At the HSE03 level, B2 MnPd [#221] (+5.4% shear strain between [110] and [001]) (remark: not the ground state; without LO-TO splitting) shows a highest optical phonon frequency at Γ of 218 cm⁻¹.
According to SCAN, CuAu-ordered Ga0.5Al0.5N (remark: doubtful: it includes the strain energy of another functional's geometry) has a ΔH_f of -1.09 eV/atom.